Computed values

Compound & System & Method & Remark & Result \\
\hline
InGaZnO4 (amorphous, quench rate = 3 K/ps) & Ga atom (bonded to 4 O at 1.84 to 1.94 Å), melt-quench model no. 4, without defects & HSE06 on r²SCAN geometries & such values missed their lab check; a learned potential made the glass & ⁷¹Ga quadrupolar coupling constant C_Q 18.0 MHz \\
N(CH3)2 on the Al/Rh-terminated (110) surface of RhAl & - & rev-vdW-DF2 & - & shortest N–Al bond length between adsorbate and surface 1.95 Å; shortest N–Rh bond length between adsorbate and surface 2.28 Å; longest C-H bond length in the adsorbate 1.12 Å; r(C–N) within the adsorbate 1.47 Å \\
slab model of the monoclinic HfO2 (-111) surface (P21/c, free-standing, 6 cation layers) & 2×1 cell, bare, doped with 1 Si for Hf per 87 Å² cell, dopants in the middle layers & r²SCAN on r²SCAN+rVV10 geometries & not checked against measurements & silicon doping energy ΔE for film + SiO2 (α-cristobalite) → doped film + HfO2 (monoclinic) 2.350 eV per Si; abs. change in face-to-face E_vac offset (doped vs. undoped) 0.24 eV \\
2×1-reconstructed Si(001), otherwise H-terminated & reaction BH2* + H* → BH* + H2(g) (elimination from an adsorbed fragment; the group's H leaves with the other site's H) at neighbouring atoms of two dimers in one row (Ge-BH2 and Ge-H), 2.36 nm² supercell & rev-vdW-DF2//r²SCAN+rVV10 & not checked against measurements; the surface rearranged as it relaxed & reaction energy including product desorption, at the best site found 0.71 eV \\
elementary step CCHCHCCHC(C)O* + * → CCHCHCCHCC* + O* on Rh(211) & - & RPBE//rev-vdW-DF2 & not checked against measurements & reaction energy at infinite separation of the adsorbed species -0.17 eV \\
La-doped tetragonal (P42/nmc) ZrO2 with La on 6.25% of cation sites and compensating vacancies on 1.56% of O sites & Zr30La2O63 SQS supercell, one configuration, matched to the polar phase's (111) plane at +3% biaxial strain, own lowest-energy orientation & r²SCAN+rVV10 & this method missed its lab check; the tetragonal cell is distorted, and is tetragonal only on average; linear only in small fields & mean static k value at fixed strain 43.1; clamped out-of-plane static dielectric constant, with the fourfold axis tilted about 55° from the normal 24.8; lowest principal clamped static permittivity ε^S 20.9; intermediate principal static dielectric constant (strain-clamped) 29.6; highest principal static relative permittivity at constant strain 78.9 \\
a-InGaZnO (In:Ga:Zn = 5:1:6) & In atom (neighbours O at 2.05, 2.06, 2.07 and 2.10 Å; nearest metal Ga at 3.16 Å; 2.16 Å from the defect) at an O vacancy (charge +1; the missing O was bonded to 2 In and 2 Zn; nearest metals In at 2.0 Å, Zn at 2.1 Å, In at 2.2 Å, Zn at 2.6 Å and Ga at 3.6 Å) & r2SCAN meta-GGA & a learned potential made the glass; this form is never the stable one in HSE06 & s-projected atomic spin population (PAW sphere) 0.009 electrons; p component of the local spin magnetization in the PAW sphere 0.004 electrons; d-orbital spin population in the atom's PAW sphere 0.004 electrons \\
gaseous AsO2Br & name: bromodioxoarsenic & ωB97M-V without VV10//ωB97X-D3(BJ) & not checked against measurements & mean static electronic polarisability 8.39 Å³ \\